DFT results

r2SCAN meta-GGA gives an In atom (bonded to 5 O; 2.75 Å from the defect) at interstitial H (charge +1; as a hydroxyl; nearest metals In at 2.6 Å, Zn at 2.6 Å, Ga at 2.7 Å, In at 2.8 Å and Zn at 2.8 Å) in InGaZnO₄ (amorphous, low density, 5.24 g/cm³) (remark: such values missed their lab check, which had only other elements; a learned potential made the glass) a quadrupole coupling C_Q of ¹¹⁵In of -204 MHz and a field-gradient asymmetry η of 0.82.